{"compound": "Ir2Ni", "space_group": "Immm", "system": "(100) surface, 12.1 Å film", "method": "PBEsol", "density of states within about 0.2 eV of the Fermi energy [states/eV per atom]": 1.365}